DFT results

With r²SCAN+rVV10, we obtain for rhombohedral ordered KHg0.5Cd0.5Br3 [R3, rhombohedral] an effective hole mass parallel to the ab plane of 1.1 m_0 and a m*h,∥c of 0.80 m_0.
With r²SCAN+rVV10, we obtain for rhombohedral Rb3KCdCl6 [R-3c, rhombohedral] an effective hole mass parallel to the ab plane of 6.5 m_0 and a m*h,∥c of 8.5 m_0.